Calculated properties

Si-doped (10-13)[1-210] symmetric tilt GB in hcp Ru, A = 0.67 nm² per solute by r²SCAN (remark: this method missed its lab check) => segregation energy at the most stable site, relative to a substitutional site in bulk Ru (negative = favorable segregation) -0.70 eV
bare Ge(100), with buckled dimers (p(2×2)), Cl atom (bonded to Ge of the surface; one of 2 alike) of reacted Cl2 (split into 2 × Cl (on Ge)), coverage 0.78 per nm² by PBEsol ΔSCF on r2SCAN+rVV10 geometries (remark: other products may be lower) => Cl 2p3/2 BE (vs. E<sub>vac</sub> of the adsorbate-free surface, one-point calibration to experiment) 203.07 eV
amorphous Al<sub>2</sub>O<sub>3</sub> surface with an OH density of 7.2 nm⁻², reaction OH* + PhSH → SPh* + H2O (PhSH = benzenethiol), supercell area of 1.11 nm² by optB88-vdW//r2SCAN+rVV10 (remark: not checked against measurements; one patch of a glass that a learned potential made; the slab has a lower form) => reaction energy before product desorption, relative to the separated reactants -0.50 eV, overall reaction energy, separated reactants to separated products -0.06 eV, ΔE<sub>rxn</sub> (separated reactants → separated products, surface annealed) -0.16 eV, desorption energy of the gaseous by-product 0.44 eV
an O vacancy holding one H in amorphous In-Zn oxide (In:Zn = 2:1), mean over 5 sites with 3 In around the site by HSE (remark: a learned potential made the glass; not checked against measurements; in r2SCAN it would probably ionise first at some sites) => lowest activation energy for one-step transfer of H from metal to oxygen forming OH, charge +1 1.01 eV
BHN(C(CH<sub>3</sub>)(NCH<sub>3</sub>))(CH<sub>3</sub>)(ads) on Ir(111) by optB88-vdW//rev-vdW-DF2 (remark: the same calculation in rev-vdW-DF2 missed its lab check; some starts fell apart, so it may be short-lived) => energy of formation from BH<sub>3</sub>(g), NH<sub>3</sub>(g), CH<sub>4</sub>(g) and H<sub>2</sub>(g) 0.64 eV
MAX-phase Ti<sub>2</sub>GeC by r²SCAN => lattice constant a 3.084 Å, c-axis length 12.911 Å [expt.: a = 3.07, c = 12.93 Å (MAX phase)]
c-indium(III) oxide, fluorine interstitial (F<sub>i</sub>), charge 0, spin 1/2, about C1 symmetry, nucleus: In with 6 O at 2.11 to 2.24 Å, 4.64 Å from the atom with the most spin by HSE (remark: the isotropic part lacks core polarization) => smallest-magnitude principal value of the ¹¹⁵In hyperfine tensor -18.0 MHz, indium-115 hyperfine tensor eigenvalue with the second-largest absolute value -21.6 MHz, largest-magnitude principal value of the ¹¹⁵In hyperfine tensor -21.7 MHz
Al(C2H5)(acac) adsorbed on Al-terminated θ-CuAl2(001), acac: acetylacetonate by rev-vdW-DF2 => Δφ on adsorption at 1.83 nm² per adsorbate -0.30 eV, highest harmonic vibrational frequency of the adsorbate 3057 cm⁻¹
a Si dangling bond (backed by two Si and one O) near the interface of Al2O3 on Si(001), 0.6 Å into the Si from interface 1, the upper (001) face of Si against Al2O3, total charge 0, reaction: Si• + H2 → Si-H + H by r²SCAN (remark: one path at one site in one model; the released atom ends up bonded, not free; may include a change elsewhere in the stack; the same calculation in HSE06 missed its lab check) => initial-state energy relative to the isolated neutral dangling bond and gas-phase H<sub>2</sub> 0.13 eV, transition-state energy relative to the isolated neutral dangling bond and gas-phase H<sub>2</sub> 0.97 eV, reaction energy for infinitely separated reactants and products 1.24 eV
CF/TiN(100), clean surface, molecular adsorption, coverage 0.86 nm⁻² by vdW-DF2 (remark: the same calculation in r2SCAN+rVV10 missed its lab check; at best metastable, as a reacted form is lower in r2SCAN+rVV10) => adsorption energy (negative if bound) -3.02 eV
HF-induced Si–N bond scission at the Si(OH)<sub>2</sub>-NH unit of the silicon nitride model ring Si(OH)<sub>2</sub>NH(SiH<sub>2</sub>NH)<sub>2</sub> in water, 3 added explicit waters, c(etchant) = 1 mol/L, along the associative path by ωB97M-V/SMD//B3LYP-D4 (remark: this method missed its lab check) => electronic energy of the pre-reaction complex with respect to the separated reactants -41.6 kJ mol⁻¹, electronic energy of TS1 (Si–F bond formation) relative to the isolated reactants -23.5 kJ mol⁻¹, ΔE<sub>elec</sub> of the intermediate (adduct) vs. separated reactants -83.4 kJ mol⁻¹, E<sub>el</sub>(TS2, Si–N cleavage) − E<sub>el</sub>(separated reactants) -70.5 kJ mol⁻¹, electronic energy of the post-reaction complex with respect to the separated reactants -106.2 kJ mol⁻¹
F_O in amorphous In-Ga-Zn-O (In:Ga:Zn = 1:4:1), in place of an O atom that had three Ga nearest neighbors at 1.81, 1.93 and 1.94 Å by DD-PBE0 (remark: a learned potential made the glass; not checked against measurements; one site in one model; the ion has left its site, so it's more like an interstitial near a neutral vacancy) => charge-state transition level (+/-) under the CBM -0.03 eV